crystal & case & functional & work function [eV] & experimental value \\
\hline
beta-Mo$_{2}$N & (001) surface & r2SCAN+rVV10 & 3.8 & Mo2N (phase not stated): work function = 5.33 eV \\